Simulation summary

optB88-vdW//rev-vdW-DF2 predicts that CH$_{3}$OH* + O* -> CH$_{3}$O* + OH* on Ru (10-15) (remark: not checked against measurements) has a surface reaction energy ΔE, each adsorbate in its own cell of -0.46 eV.
dielectric-dependent range-separated hybrid r²SCAN predicts that Ti on Se's site in free-standing monolayer 2H-MoSe2 has a charge state with the lowest formation energy at midgap E$_{F}$ of 0.00 e, an upper end of the range of stable charges of 1 e and a most negative stable charge state of -1 e.
hybrid DFT (HSE06) predicts that an antimony dopant on a silicon site in β-silicon nitride (total spin moment of 1 μB in the -2 charge state and 0 μB in the -3 charge state) (remark: it has rearranged away from the named sites; one vibration describes it poorly; such values missed their lab check) has a HR factor, q = -2, starting at the q = -3 geometry of 34, an effective vibrational energy ħΩ of the charge -2 state along the -2/-3 configuration coordinate of 39 meV, a HR factor, q = -3, starting at the q = -2 geometry of 24, an effective vibrational energy ħΩ of the charge -3 state along the -2/-3 configuration coordinate of 44 meV and a FWHM at 0 K of the luminescence from hole capture by a centre of charge -3 of 0.47 eV.
transition-state theory on r²SCAN+rVV10 gives H2 adsorbed on a full inhibitor layer of aniline (bound by aniline + OH* → C6H6N* + H2O; 3.9 per nm²) on a-Ta$_{2}$O$_{5}$ with a surface OH coverage of 4.7 per nm² (10 Pa gas pressure, 1.27 nm² cell) (remark: this method missed its lab check on layers' densities and losses; one patch of a glass that a learned potential made; the slab has a lower form) a log10 of the fractional coverage of physisorbed or chemisorbed intact molecules in equilibrium with the gas at 250 °C, not counting reactions of -9.0.
HISS predicts that titanium in an interstitial position in Si (silicon) (total spin moment of 3 μB in the +1 charge state and 2 μB in the 0 charge state) (remark: this level is far from its measurements; such values missed their lab check) has a Franck–Condon relaxation energy in charge state +1 after a vertical transition from charge state 0 of 0.03 eV, a HR factor, q = +1, starting at the q = 0 geometry of 0.97, an effective vibrational energy ħΩ of the charge +1 state along the +1/0 configuration coordinate of 31 meV, a Franck–Condon relaxation energy in charge state 0 after a vertical transition from charge state +1 of 0.02 eV, a HR factor, q = 0, starting at the q = +1 geometry of 0.79 and an effective vibrational energy ħΩ of the charge 0 state along the +1/0 configuration coordinate of 27 meV.
DFT (r2SCAN) predicts that the 12 O atoms (those within 4 Å of the defect) at interstitial H (charge -1; as H on metal; nearest metals In at 1.9 Å, Ga at 2.4 Å, In at 2.6 Å, Ga at 2.9 Å and In at 3.0 Å) in amorphous In-Ga mixed oxide with a molar In-to-Ga ratio of 2:1 (remark: not checked against measurements; a learned potential made the glass; usually not the lowest form at this charge; without the cell's charged background, about 0.2 eV higher per unit of positive charge) has a mean O 1s binding energy shift in the initial-state approximation, relative to the same atoms without the defect of -0.07 eV.
r²SCAN on HSE06 geometries gives a vacancy of Si next to interstitial H in 4H-SiC (space group P63mc) (4H polytype, charge -2, spin 1/2, on the quasi-cubic site of Si, about C1 symmetry, nucleus: H with 1 C at 1.10 Å, part of the defect, 2.56 Å from the atom with the most spin) an isotropic ¹H HFCC a$_{iso}$ of 2.35 MHz, an axial component b of the ¹H hyperfine tensor (with A∥ = a + 2b) of 3.97 MHz and a local spin population from Voronoi analysis of 0.018 electrons.
ωB97M-V//ωB97X-D3(BJ) predicts that the gas-phase dissociation SiCpF3⁺ → SiF3 + Cp⁺ (remark: not checked against measurements) has a ΔE$_{diss}$(0 K) of 3.22 eV.
DFT (r2SCAN) predicts that a Zn atom (bonded to 4 O; 2.47 Å from the defect) at interstitial H (charge +1; as a hydroxyl; nearest metals Zn at 2.3 Å, Zn at 2.4 Å, Zn at 2.5 Å, Zn at 2.6 Å and In at 2.7 Å) in amorphous In-Ga-Zn oxide (In:Ga:Zn = 1:1:4) (remark: not checked against measurements; a learned potential made the glass; without the cell's charged background, about 0.2 eV higher per unit of positive charge; with the core hole its sign may differ) has an initial-state contribution to the Zn 1s binding energy shift from the average over Zn atoms in the defect-free film of -0.36 eV and a defect-induced initial-state shift in the Zn 1s binding energy of the same atom of 0.06 eV.
ωB97M-V//ωB97X-D3(BJ) gives the gas-phase dissociation GeCl(OEt) → GeCl + OEt (remark: not checked against measurements; a structure keeps a stray imaginary mode) a bond dissociation energy D_0 of 3.86 eV.
rev-vdW-DF2 gives the reaction cyclo[C(CH2CH3)(SiCl2)CHCHCHCH]* → (EtCp)* + SiCl2* on Si-terminated IrSi(011) (axes b < a < c) (remark: not checked against measurements) a surface reaction energy ΔE, each adsorbate in its own cell of 0.16 eV.
ωB97M-V/C-PCM//B3LYP-D4 gives aqueous-phase Si–F hydrolysis of Si(OH)F$_{2}$-F by H2O (+3 explicit H2O, pure H2O, associative) (remark: this method missed its lab check) a Gibbs energy change ΔG for forming the prereaction complex from the separated reactants at 25 °C of 14.0 kJ mol⁻¹, a first transition-state free energy referenced to the reactants at infinite separation (silicon–oxygen bond formation, 25 °C) of 23.8 kJ mol⁻¹, a G$_{rel}$ of the 1st intermediate (adduct, T = 25 °C, referenced to separated reactants) of 13.6 kJ mol⁻¹, a G$_{rel}$ of intermediate 2 (adduct, 25 °C, reference: reactants at infinite separation) of 20.5 kJ mol⁻¹, a free energy of the third transition state (Si-F bond breaking) with respect to the isolated reactants at 25 °C of 42.7 kJ mol⁻¹ and a relative Gibbs energy of the post-reaction complex (25 °C, separated reactants as zero) of 19.6 kJ mol⁻¹.
ωB97M-V//ωB97X-D3(BJ) predicts that gaseous AlH2(OiPr) (name: dihydrido(isopropoxo)aluminium) has an Al-centred 3p character of the orbital holding the additional electron in the structurally relaxed anion of 67 %, an Al-centred 3s character of the orbital holding the additional electron in the structurally relaxed anion of 14 %, a H-centred 1s character of the orbital holding the additional electron in the structurally relaxed anion of 7 %, an O-centred 2p character of the orbital holding the additional electron in the structurally relaxed anion of 5 %, a fraction of the relaxed anion's excess-electron orbital outside the occupied free-atom shells of 6 % and an RMS radius of the excess-electron orbital in the relaxed anion of 2.3 Å.
PBE0-D3(BJ) on r²SCAN+rVV10 geometries gives one NH3 molecule in BPSG oxide with atomic ratios B/Si = 3/14 and P/Si = 2/14 (simulation cell Si$_{28}$B$_{6}$P$_{4}$O$_{75}$) (remark: not checked against measurements; the glass is a bond-switching model; in some cells a lower path may be missing, or the barrier is only a lower bound for its path) a median permeation activation energy E$_{P}$ (5 cells, maximum along the most favorable pathway through the glass, measured from the free gas) of 0.45 eV.
r²SCAN+rVV10 predicts that tetrakis(dimethylamido)hafnium adsorbed on a full inhibitor layer of acetic acid (bound by AcOH → C2H3O* + O* + ½ H2; 3.9 per nm²), less one molecule per cell, on bare Mo(110) slab (in-plane cell area 1.54 nm²) (remark: not checked against measurements) has an adsorption energy of the intact molecule, negative when bound of -1.76 eV.
RPBE on rescaled PBEsol geometries predicts that the open step edge parallel to [11-2] between (111) terraces of Rh (rhodium) (space group Fm-3m) (vicinal model: unreconstructed (243), single-height steps, terrace width = 8.0 Å) (remark: such dipoles came out smaller than the few measured ones) has an electric dipole moment of one repeat length of step (positive for work function change ΔΦ < 0) of 0.352 D.
DD-PBE0 predicts that the N_O defect in a-In-Ga-O (In/Ga = 1/5) (at an O site with original bond lengths of 1.82 and 1.85 Å (Ga–O) and 2.13 Å (In–O)) (remark: a learned potential made the glass; not checked against measurements, and a related check on crystals missed; a single hole may be bound too weakly; one site in one model) has an effective U of the defect of 0.59 eV.
ωB97M-V//ωB97X-D3(BJ) gives the gas-phase dissociative ionization e⁻ + RhF2(NH2) → RhF2 + NH2⁺ + 2 e⁻ (remark: not checked against measurements; a ground state's spin is unsure) a minimum energy thermochemically required for the reaction at 0 K of 12.90 eV.
DFT-PBEsol gives wurtzite GaN with Lu on 50% of the cation sites (stress-free, one quasi-random Ga24Lu24N48 cell, single domain) (remark: the same calculation in r2SCAN+rVV10 missed its lab check) a d33 piezoelectric coefficient of 36.4 pm/V, a d31 piezoelectric coefficient of -13.9 pm/V, a d15 piezoelectric coefficient of -2.9 pm/V and a substrate-clamped piezoelectric response d33,f along c of 15.28 pm/V.
HSE06 on r²SCAN geometries gives an O atom (bonded to 3 In; to 4 In without the defect; 2.87 Å from the defect) at interstitial H (charge -1; as a hydroxyl; nearest metals In at 2.6 Å, In at 2.7 Å, In at 2.8 Å, In at 2.9 Å and In at 3.1 Å) in amorphous In-Ga mixed oxide with a molar In-to-Ga ratio of 3:1 (remark: such values missed their lab check; a learned potential made the glass; it may ionize in a larger cell; metals trap two of the electrons, and in HSE06 such forms are almost never as stable as charge +1) a ¹⁷O C_Q of 5.05 MHz.
DFT (r2SCAN) gives a V_O + H + F complex near the a-HfO$_{2}$/a-In$_{3}$GaZn$_{2}$O$_{8}$ interface (0.5 Å into the a-In$_{3}$GaZn$_{2}$O$_{8}$ from interface 1) (remark: one site in one model; this method missed its lab check) a length of the O-H bond, charge +2 of 0.984 Å, an O-H stretch harmonic vibrational frequency in the +2 charge state of 3326 cm⁻¹, an anharmonic ν(O-H), q = +2 of 3011 cm⁻¹, a harmonic ν(O-D) at q = +2 of 2422 cm⁻¹ and an anharmonic O-D LVM wavenumber, q = +2 of 2257 cm⁻¹.
scalar-relativistic MP2 gives a neutral S atom interacting with a neutral K atom in vacuum (zero of energy at infinitely separated atoms, lowest electronic state obtained) (remark: not checked against measurements) a pair interaction energy at an interatomic distance of 1.6 Å of 7.505 eV, a pair interaction energy at an interatomic distance of 1.8 Å of 2.712 eV, a pair interaction energy at an interatomic distance of 2 Å of 0.002 eV and a pair interaction energy at an interatomic distance of 2.2 Å of -1.425 eV.
scalar-relativistic r²SCAN gives a neutral He atom interacting with a neutral Bi atom in vacuum (lowest-energy state found, μ > 0 for Bi(δ+) polarity) a dipole moment μ at an interatomic distance of 0.35 Å of -0.38 D, a dipole moment μ at an interatomic distance of 0.4 Å of -0.36 D, a dipole moment μ at an interatomic distance of 0.45 Å of -0.37 D, a dipole moment μ at an interatomic distance of 0.5 Å of -0.46 D, a dipole moment μ at an interatomic distance of 0.6 Å of -0.91 D and a dipole moment μ at an interatomic distance of 0.7 Å of -1.55 D.
hybrid DFT (HSE06) gives iridium in an interstitial position in baddeleyite-type hafnium oxide (total spin moment of 1 μB in the 0 charge state and 0 μB in the -1 charge state, with a metastable structure in the -1 charge state) (remark: one charge is never the lowest (negative U); such energies were too low in their lab check) a photon energy of vertical emission on electron capture at charge 0, if radiative of 0.35 eV and an optical ionization energy (vertical) for electron detrapping from charge -1 of 3.00 eV.